Simulation summary

1. BaMgLa2O5 in Immm: r2SCAN+D3(BJ)-ATM mean atomic volume 15.4 Å^3/atom